Computed values

When [Bi(NH$_{3}$)$_{2}$(H$_{2}$O)$_{6}$]³⁺(aq) + NH$_{3}$(aq) ⇌ [Bi(NH$_{3}$)$_{3}$(H$_{2}$O)$_{5}$]³⁺(aq) + H$_{2}$O is calculated with DLPNO-CCSD(T)/CBS//B3LYP-D4 plus ωB97M-V/SMD solvation with no outer waters (remark: the same calculation in ωB97M-V/SMD missed its lab check; the method's mean absolute error on like measurements is 9.5 log units), the log10 of the stability constant at 25 °C is 4.4.

When an O atom (bonded to 3 In; 3.41 Å from the defect) at an O vacancy (charge +2; the missing O was bonded to 2 Ga; nearest metals Ga at 2.2 Å, Ga at 2.7 Å, Ga at 2.9 Å, In at 3.4 Å and In at 3.5 Å) in amorphous ternary oxide containing indium and gallium in a mole ratio of 1 to 2 is calculated with LAK on r2SCAN geometries (remark: such values missed their lab check; a learned potential made the glass), the nuclear quadrupole coupling constant C_Q of ¹⁷O is 4.33 MHz.

We ran harmonic transition-state theory on optB88-vdW//rev-vdW-DF2 on the reaction Hf(MeCp)2(NH)* → Hf(MeCp)2N* + H* on Hf/N-terminated HfN(100) (remark: the same calculation in rev-vdW-DF2 missed its lab check on barriers; an adsorbate's ring lies on the surface, and has nearly left its metal) and found that its log10 of the rate constant of the forward reaction in s⁻¹ at 200 °C is -4.2, its log10 of the rate constant of the forward reaction in s⁻¹ at 300 °C is -1.2, its log10 of the rate constant of the forward reaction in s⁻¹ at 400 °C is 1.0 and its log10 of the reverse rate constant in s⁻¹ at 300 °C, per site at unit coverages is -1.3.

We ran PBE0-D3(BJ)/SMD//B3LYP-D4 on the aqueous cleavage of the Si-N bond of Si(NH2)F2-NHSiH3 (a cluster model of silicon nitride) by water (helped by NH3) (3 further explicit waters, etchant at 1 mol/L, associative path) (remark: this method missed its lab check; the change with temperature is unreliable; ωB97M-V's Si-N barriers are far below those from measured etch rates) and found that its lg(k/s⁻¹) per bond from Eyring theory at 80 °C and c(etchant) = 1 mol/L is 5.1.

We ran DFT-PBEsol on Cu substituting for Ni at the coincidence interface of Pnma NiSi(010) with Ta-terminated WC-type TaN(0001) (one solute atom per 1.42 nm², matched at 5:19 surface cells, rotated by 7.4°, TaN strained by 3.5% and -3%) (remark: the same calculation in r2SCAN missed its lab check; an idealized interface, with no sites tried inside the TaN; the conductor would break within itself first) and found that its Rice-Wang embrittlement energy per solute atom, signed negative for embrittlers and positive for cohesion enhancers, solute ending up on the TaN fracture surface is 0.47 eV.

When Si self-diffusion along the Σ3 (111)[1-10] symmetric tilt grain boundary in diamond-cubic Si (charge 0) is calculated with DD-PBE0 (remark: not checked against measurements; its electronic state is unsure), the E$_{vf}$ of Si is 3.83 eV and the self-interstitial formation energy in Si is 3.40 eV.

When a single interstitial Hf atom in a-TaB$_{2}$ (largest-void insertion with ionic relaxation, mean of the per-site values) is calculated with DFT (r2SCAN) (remark: not checked against measurements; a learned potential made the glass; the glass settled further at some sites), the dissolution energy relative to bulk Hf is -0.45 eV.

We ran DFT-PBEsol on the band of the antisymmetric deformation of CH3 bonded to C (2 modes per cell) at the reacting site after the step O-H* + SiMe3(OEt) → O-SiMe2(OEt)* + CH4 on α-cristobalite SiO2(101) with 4.9 single silanols per nm² (1.6 nm² cell) (remark: not checked against measurements; the product may have lower forms; rough, from few k-points) and found that its IR intensity per cell summed over both in-plane directions is 7.6 km/mol.

We ran r2SCAN on HSE06 geometries on Ir at the Ti position in rutile TiO$_{2}$ (charge 0, spin 1/2, about C2h symmetry, nucleus: Ir with 6 O at 1.96 to 2.02 Å, part of the defect and with the most spin) (remark: transition-metal guests' couplings missed their lab check; the orbital term is left out, and may be large; the isotropic part lacks core polarization; in a test radical the isotropic part was over 25% off the all-electron value) and found that its anisotropic ¹⁹³Ir hyperfine constant b (A∥ = a + 2b) is -17.2 MHz.

We ran r2SCAN+rVV10//rev-vdW-DF2 on HCOOH* → COOH* + H* on Ru(10$\bar{1}$5) precovered with 0.6 cymene nm⁻² (1.69 nm² cell, cymene: p-cymene) (remark: the same calculation in rev-vdW-DF2 missed its lab check on clean surfaces' barriers; an adsorbed state may be short-lived; the search may have missed a lower arrangement of the layer) and found that its activation energy from the adsorbed reactant is 0.45 eV.

We ran DFT (r2SCAN) on La at the Sc position in ScAl in Pm$\bar{3}$m and found that its net Bader charge of lanthanum is 0.74 e, its atomic magnetic moment of lanthanum is 0 μ_B, its Ω$_{rel}$ is 16.7 Å^3, its minimum La-Al distance is 3.09 Å and its minimum La-Sc distance is 3.37 Å.

We ran binary-encounter-Bethe (BEB) theory on G0W0 levels//ωB97X-D3(BJ) on gaseous ZrClBr2 (name: dibromochlorozirconium) (remark: not checked against measurements) and found that its total electron impact ionisation cross-section at 70 eV is 16.4 Å², its total electron impact ionisation cross-section at 100 eV is 15.5 Å², its total electron impact ionisation cross-section at 200 eV is 11.7 Å², its total electron impact ionisation cross-section at 500 eV is 6.60 Å² and its total electron impact ionisation cross-section at 1000 eV is 3.93 Å².